Calculated properties

At the LDA level, orthorhombic AsCu2Mg2P (Imma, orthorhombic) (remark: doubtful: it includes the strain energy of another functional's geometry) shows an energy of mixing from MgCuAs and MgCuP in the P4/nmm structure of 5.244 meV/atom.